Simulation summary

TaNiB (space group Cmcm, #63), external pressure of 2 GPa by optB88-vdW => density of states within about 0.2 eV of the Fermi level 0.341 states/eV per atom
Zr3Pt2NiSi3 (space group P3m1, #156), fixed Ti3Pt2NiSi3 cell by PET-OMat-S (machine-learned potential) => elastic constant C44 87.84 GPa, Poisson's ratio (Hill average) 0.341, longitudinal speed of sound in a polycrystal 6.220 km/s, transverse speed of sound in a polycrystal 3.059 km/s, elastic Debye temperature 403.8 K
YPdSi (space group P63/mmc, #194) by r2SCAN (remark: doubtful: it relaxed to a cell whose proportions differ from the given one's by over 8%) => lowest optical phonon at the zone centre (negative if imaginary) 73.11 cm⁻¹
CoCl2 (space group P-3m1, #164) by RPA@r²SCAN => energy relative to the R-3m structure 2.39 meV/atom
RuRhNiAg (space group Cmm2, #35) by PET-OMat-S (machine-learned potential) => lowest optical phonon at the zone centre (negative if imaginary) -119.4 cm⁻¹
YScAu2Ge2 (space group P3m1, #156) by PET-MAD-S 1.6 (machine-learned potential) => formation energy -0.85 eV/atom
Fe5AlSi4 (space group P4/mmm, #123) by r2SCAN => volume 10.4 Å³/atom
NbNi (space group P4/mmm, #123) by MACE-MPA-0 (machine-learned potential) => shear modulus (Hill average) 61.26 GPa, Young's modulus (Hill average) 166.0 GPa, elastic constant C11 261.2 GPa, elastic constant C12 138.2 GPa, elastic constant C13 158.1 GPa, elastic constant C33 286.1 GPa; vs observed: NbNi (amorphous): Young's modulus 129 GPa